Computed values

## Ru(CH3C(CH2)CH3)Cl(CO)3 adsorbed on the Al-terminated RuAl(100) surface
rev-vdW-DF2 results
minimum adsorbate–surface Ru–Al distance: 2.78 Å
minimum adsorbate–surface C–Al distance: 2.04 Å
minimum adsorbate–surface O–Al distance: 1.91 Å
minimum adsorbate–surface Cl–Al distance: 2.30 Å
longest Ru-C bond length in the adsorbate: 2.50 Å
longest carbon-carbon bond length in the adsorbate: 1.51 Å